DFT results

When a polar Pca2_1 Hf₀.₅Zr₀.₅O₂(001) slab between the (110) faces of two molybdenum electrodes shorted together (8 cation planes thick, ordered alloy, bcc Mo strained to fit the film, abrupt single-domain model, polarization counted from cubic fluorite, with Sr in place of all the outermost cations and 1 O removed for each outermost cation at its top interface, polarized away from the top interface, planes counted from the interface that the polarization points away from) is calculated with r2SCAN+rVV10 (remark: not checked against measurements), the mean QTAIM charge of the cations in cation plane 7 is 2.66 e and the mean QTAIM charge of the cations in cation plane 8 is 2.29 e.
We ran HSE06 on r2SCAN geometries on α-Ga₂O₃:Cl (R-3c) with Cl_O on 2.08% of O sites, 1.3×10²¹ cm⁻³ (periodic array of neutral dopants, at the undoped r2SCAN lattice, no spin-orbit coupling) (remark: this method missed its lab check) and found that its calculated band gap change of the undoped host at the same electron concentration in a jellium background is -0.138 eV, its optical effective mass of the undoped host with the same number of electrons added in a jellium background is 0.411 m0 and its unscreened plasma frequency of the undoped host with the same number of electrons in a jellium background is 2.08 eV.
When HfS2 (P-3m1) with Re on 11.1% of the Hf sites (1.7×10²¹ cm⁻³) (bulk layered crystal, periodic array of neutral dopants, at the undoped r2SCAN+rVV10 lattice, no spin-orbit coupling) is calculated with HSE06 on r2SCAN+rVV10 geometries (remark: not checked against measurements), the CB velocity ratio (doped/undoped, corrected for zone folding, at the EF expected for 1 e⁻ per dopant) is 0.95, the unfolded conduction-band spectral weight at the Fermi level expected for one electron per dopant is 75 %, the relative Re weight in conduction-band states at the one-electron-per-dopant filling level is 22 % and the host CB weight on the substitution site before doping (at EF for one electron per dopant) is 8.3 %.
When Hf₀.₅Zr₀.₅O₂:(Y,P) in the polar Pca2₁ phase, on 3.12% and 3.12% of cation sites respectively (stress-free, one quasi-random Hf15Zr15YPO64 cell, uniform polarization reversal with the polar and spacer layers swapping roles) is calculated with r2SCAN+rVV10, the mean anion displacement between the two polarization states, relative to the cations is 0.523 Å and the path-averaged effective charge of an anion is -1.93 e.
When an N vacancy complexed with added chlorine near the interface of a Si₂N₂O film with its Si(001) substrate (0.2 Å into the Si from interface 1) is calculated with TASK (remark: one site in one model; the same calculation in HSE06 missed its lab check), the thermodynamic transition level ε(+2/+1) relative to the Si valence band maximum is 0.03 eV and the thermodynamic transition level ε(+1/0) relative to the Si valence band maximum is 0.45 eV.
When Al substituting for Si at the coincidence interface of Pnma NiSi(010) with Ta-terminated WC-type TaN(0001) (one solute atom per 1.42 nm², matched at 5:19 surface cells, rotated by 7.4°, TaN strained by 3.5% and -3%) is calculated with GGA-PBEsol (remark: the same calculation in r2SCAN missed its lab check; an idealized interface, with no sites tried inside the TaN; the conductor would break within itself first), the Rice-Wang change in work of separation per solute atom, solute on the TaN fracture surface (negative if embrittling) is 0.64 eV.
When the B–B complex (BSi–BSi) in 4H-SiC (4H polytype, charge -1, C1 symmetry) is calculated with HSE06 at r2SCAN's lattice, the average B–C bond length (3 bonds) for the defect B atom closer to its nearest C is 1.655 Å and the B–C bond distance (4th shortest at the defect centre) is 1.674 Å.
When Si-Cl acid hydrolysis of Si(SiH₃)₃-Cl with H₃O⁺ (halogen-etched Si cluster model, aqueous) (4 further explicit waters, etchant at 1 mol/L, associative path) is calculated with ωB97M-V/SMD//B3LYP-D4 (remark: this method missed its lab check; probably too high, as the hydronium must stay beside the bond), the ΔE_elec of the reactant complex vs. separated reactants is -29.5 kJ/mol, the ΔE_elec of TS1 (Si-O formation) vs. separated reactants is -19.7 kJ/mol, the electronic energy of the adduct intermediate relative to the separated reactants is -22.7 kJ/mol, the second-transition-state electronic energy ΔE measured from the isolated reactants (Si–Cl bond scission accompanied by 2 H transfers) is -9.8 kJ/mol and the electronic energy of the post-reaction complex with respect to the separated reactants is -20.8 kJ/mol.
We ran HISS on Re on Al's site in wurtzite AlN (P63mc) (net spin 5 μB at charge -1 and 4 μB at charge -2, in a metastable form at charge -2) and found that its ΔQ (-1/-2) is 3.97 amu^½ Å and its peak atomic displacement for the -1/-2 charge-state pair is 0.27 Å.
When the reaction O-Mn(C5H5)* + H2 → O-MnH* + CpH (co-reactant's ligand exchange; following O-H* + MnCp2 → O-Mn(C5H5)* + CpH; the grafted Mn is bonded to one O and one OH of the surface) on low-cristobalite SiO₂(101) with 4.9 single silanol groups per square nanometre (1.63 nm² cell) is calculated with rev-vdW-DF2//r2SCAN+rVV10 (remark: not checked against measurements; the reference surface isn't in its lowest form; the reference surface relaxed to a lower form), the E_ads before reaction (negative = bound) is -0.06 eV.
When a surface O atom (bonded to Ti, and to Ti of the adsorbate; 0.4 Å above the adsorbate-free surface's top heavy atom) beside the adsorbed product of the step O-TiBr3* + H2O → O-TiBr2(OH)* + HBr (earlier: TiBr4 binds at O-H and loses Br as HBr) on hydroxylated anatase TiO₂(001) at a terminal OH coverage of 4.7 nm⁻² (coverage 0.78 per nm²) is calculated with r2SCAN ΔSCF on r2SCAN+rVV10 geometries (remark: its lab check passed, but had no case like this; the real surface's full reconstruction is left out; the product may have lower forms), the binding energy Eb of the oxygen 1s level with respect to the vacuum level of the surface without adsorbates (calibrated to one measured line) is 535.57 eV, the O 1s core-level shift with respect to the substrate line is -0.08 eV, the initial-state O 1s chemical shift referenced to the substrate signal is -0.23 eV and the final-state (screening) contribution to the O 1s binding energy shift from the substrate line is 0.15 eV.
We ran optB86b-vdW on monolayer BN on a polar monolayer of CuBiP2Se6 (√7×√7 on 1×1 cells, rotated by 19°, the polar layer strained to fit, the polar layer's dipole away from BN, which lies on its side without the Cu) (remark: not checked against measurements; sensitive to the choice of valence shells) and found that its Eb is 18.57 meV/Å^2 and its perpendicular distance between facing atomic planes of neighbouring layers is 3.440 Å.
When water attack on the SiN_x model cluster Si(NH₂)₃-NH₂ in the aqueous phase with rupture of the Si–N bond (no further explicit waters, etchant at 1 mol/L, associative path) is calculated with B3LYP-D4/C-PCM (remark: this method missed its lab check; ωB97M-V's Si-N barriers are far below those from measured etch rates), the free energy rise between the two structures that determine the ωB97M-V barrier (25 °C) is 101.0 kJ/mol.
We ran GGA-PBEsol on a single palladium adatom at the B-type step edge, with its triangular microfacet, on platinum (111) (remark: the same calculation in r2SCAN+rVV10 missed its lab check on barriers) and found that its activation energy for adatom hopping on the upper terrace is 0.205 eV, its step-edge diffusion barrier (hopping along the step's foot) is 0.515 eV, its Ea for step descent by hopping (initial state at the upper step edge) is 0.637 eV, its excess energy of the hop-down transition state over the terrace-hop transition state is 0.309 eV, its Eex for descent of the step (from the upper edge) is 0.882 eV and its Schwoebel barrier for exchange at the step edge (descent saddle less terrace saddle) is 0.554 eV.
We ran ωB97X-D3(BJ) on the product adduct in the gas-phase ligand-exchange reaction of TiBr₄ with Ga(CH₃)₃ to give Ti(CH₃)Br₃ and Ga(CH₃)₂Br (singlet) and found that its Ga-Br internuclear distance for the bond formed in going from reactants to products is 2.48 Å and its Mayer bond order (MBO) of the Ga–Br bond created during the reaction is 0.51.
When the reaction Si-N + CH3OH → Si-OCH3 + H-N of one molecule with one Si-N bond in amorphous Si2N2O (at one 1.74 Å bond picked for a low product, with the attacked Si bonded to 1 O and 3 N, and the leaving N to 3 Si at angles of 115° and 121° to the bond) is calculated with r2SCAN+rVV10 (remark: barely checked against measurements; a learned potential made the glass; probably about 0.2 eV too low, to judge by coupled cluster on molecules; the attacked bond doesn't fully break), the transition-state energy relative to the gas-phase molecule and pristine glass is 1.57 eV.